Computed values

We ran r2SCAN ΔSCF on r2SCAN+rVV10 geometries on a C atom (bonded to 3 H and Al; one of 2 alike) of intact adsorbed AlMe2Cl on amorphous SiO2 with 4.1 F per nm² (coverage 0.69 per nm²) (remark: its lab check passed, but had no case like this; one small patch, and a learned potential made the glass; the surface is metastable, as it has a lower form; at best metastable, as a reacted form is lower) and found that its EB(C 1s) (adsorbate-free surface E_vac = 0, calibrated to one experimental line) is 289.01 eV.